Within r2SCAN+U, the (001) surface of MgO$_{6}$VY$_{2}$ (P2$_{1}$/c, #14) (1.5 O (out of 2 O) termination above MgV and, on the other side, 0.5 O (out of 2 O) termination above Y$_{2}$O$_{2}$, 2 O, MgV, 2 O, Y$_{2}$O$_{2}$, 2 O and MgV) is found to have a mean surface energy of 1.64 J/m², a filled surface states above valence top of 0.38 eV and a mean tensile surface stress averaged over directions of 1.0 N/m.

The (110) surface of ZrNi4Sn (F-43m) (ending in half a plane of Ni over ZrNi2Sn) was studied in r2SCAN, where its surface energy equals 1.79 J/m2.